At the harmonic transition-state theory on r2SCAN+rVV10//rev-vdW-DF2 level, the reaction MoOI2* → MoI2* + O* on Mo(111) (remark: the same calculation in rev-vdW-DF2 missed its lab check on barriers) shows a log10(k_rev/s⁻¹) at 300 °C, per site at unit coverages of 6.7.